Crystal & Case & Theory & Remark & ¹⁷O quadrupole coupling constant (C_Q) [MHz] & Electric-field-gradient (EFG) asymmetry η \\
\hline
a-In-Ga-O (cation ratio In:Ga = 1:5) & O atom (bonded to 1 In and 2 Ga; 3.91 Å from the defect) at interstitial H (charge +1; as a hydroxyl; nearest metals Ga at 2.4 Å, Ga at 2.6 Å, Ga at 2.7 Å, In at 2.8 Å and In at 2.9 Å) & r²SCAN & such values missed their lab check; a learned potential made the glass & 3.95 & 0.29 \\